r2SCAN on HSE06 geometries gives the tungsten-magnesium pair (W(Hf)–Mg(Hf)) in ordered Hf0.5Zr0.5O2 [Pc] (polar o-phase, alternating Hf and Zr (001) layers, charge state -2, total spin S = 1, near-C1 point symmetry) a N↑ − N↓ summed over all Hf atoms of 0.03 electrons, a N↑ − N↓ summed over all Mg atoms of 0.00 electrons, a N↑ − N↓ summed over all O atoms of 0.42 electrons, a N↑ − N↓ summed over all W atoms of 1.47 electrons and a N↑ − N↓ summed over all Zr atoms of 0.08 electrons. PBEsol on HSE06 geometries gives the oxygen-silicon pair (O(i)–Si(Hf)) in ferroelectric orthorhombic HfO2 (q = +1, S = 1/2, approximately C1 symmetry) (remark: the electron may be partly the host's own) a N↑ − N↓ summed over all Hf atoms of 0.01 electrons, a N↑ − N↓ summed over all O atoms of 0.99 electrons and a N↑ − N↓ summed over all Si atoms of 0.00 electrons.